ordered Cs$_{1.5}$Rb$_{0.5}$CdSnTe$_{4}$ in P222
functional: hybrid DFT (HSE06)
theoretical VBM–CBM gap: 1.74 eV

Ba5Mg in P4/mmm, (110) surface, 12.3 Å film
functional: DFT (r2SCAN)
average nearest-neighbor distance ⟨d$_{NN}$⟩: 4.052 Å
z$_{max}$ − z$_{min}$ of the slab's atomic positions: 9.620 Å
shortest interatomic distance d$_{min}$: 3.619 Å

Hf1 In2 Pt4 Sc1 in P-6m2, neutral Sc vacancy defect, vs. pure elements, 32 atoms/cell
functional: GAM
remark: doubtful: it includes the strain energy of another functional's geometry
defect formation enthalpy ΔH$_{f}$: 3.05 eV

Si1 Ti2 in P-62m
functional: DFT-PBEsol
enthalpy of formation: -0.73 eV atom⁻¹